{"formula": "amorphous InGaZnO4", "case": "Ga atom (with a share of the trapped electrons; neighbours O at 1.91 and 1.98 Å; nearest metal Zn at 2.57 Å; 2.39 Å from the defect) at an O vacancy holding one H (charge -1; as H on metal; the missing O was bonded to 3 In and 1 Ga; nearest metals In at 2.1 Å, In at 2.3 Å, Ga at 2.4 Å, In at 2.6 Å and Ga at 3.7 Å)", "xc": "LAK on r²SCAN geometries", "remark": "such values missed their lab check; a learned potential made the glass; metals trap two of the electrons, and in HSE06 such forms are almost never as stable as charge +1; the sign means little, as η is near 1", "C_Q(⁷¹Ga) [MHz]": -41.9, "quadrupolar asymmetry parameter η_Q": 0.91}
{"formula": "amorphous-phase Ga2O3", "case": "Ga atom (bonded to 5 O; to 4 O without the defect; 2.80 Å from the defect) at interstitial H (charge +1; as a hydroxyl; nearest metals Ga at 2.4 Å, Ga at 2.5 Å, Ga at 2.5 Å, Ga at 2.7 Å and Ga at 2.8 Å)", "xc": "HSE06 on r²SCAN geometries", "remark": "such values missed their lab check; a learned potential made the glass; the sign means little, as η is near 1", "C_Q(⁷¹Ga) [MHz]": 13.4}
{"formula": "a-InGaO (In:Ga = 1:1)", "case": "Ga atom (bonded to 4 O at 1.82 to 1.90 Å) (the lower in coupling of 2 such), defect-free, quenched sample 4", "xc": "HSE06 on r²SCAN geometries", "remark": "such values missed their lab check; a learned potential made the glass", "C_Q(⁷¹Ga) [MHz]": -18.3}
{"formula": "amorphous phase of In-Ga-Zn-O with 1:2:1 cation stoichiometry", "case": "Ga atom (bonded to 5 O; 2.39 Å from the defect) at interstitial H (charge +1; as a hydroxyl; nearest metals Ga at 2.4 Å, Ga at 2.4 Å, Zn at 2.4 Å, Ga at 2.7 Å and Zn at 2.9 Å)", "xc": "LAK on r²SCAN geometries", "remark": "such values missed their lab check; a learned potential made the glass; the sign means little, as η is near 1", "C_Q(⁷¹Ga) [MHz]": -5.0}
{"formula": "amorphous phase of In-Ga-Zn-O with 1:4:1 cation stoichiometry", "case": "Ga atom (neighbours O at 1.83, 1.85 and 1.86 Å; H at 1.70 Å; nearest metal Ga at 2.99 Å; 1.7 Å from the defect) at an O vacancy holding one H (charge +1; as H on metal; the missing O was bonded to 1 In and 2 Ga; nearest metals Ga at 1.7 Å, Ga at 1.9 Å, In at 2.2 Å, Ga at 3.4 Å and In at 3.4 Å)", "xc": "HSE06 on r²SCAN geometries", "remark": "such values missed their lab check; a learned potential made the glass", "C_Q(⁷¹Ga) [MHz]": -27.3, "quadrupolar asymmetry parameter η_Q": 0.69}
{"formula": "amorphous In-Ga-Zn oxide (In:Ga:Zn = 1:3:2)", "case": "Ga atom (bonded to 4 O; 3.45 Å from the defect) at an O vacancy holding one H (charge +1; as H on metal; the missing O was bonded to 1 In, 1 Ga and 2 Zn; nearest metals Ga at 1.8 Å, Zn at 1.9 Å, In at 2.4 Å, Zn at 2.6 Å and Ga at 3.6 Å)", "xc": "r2SCAN", "remark": "such values missed their lab check; a learned potential made the glass", "C_Q(⁷¹Ga) [MHz]": 19.8, "quadrupolar asymmetry parameter η_Q": 0.64}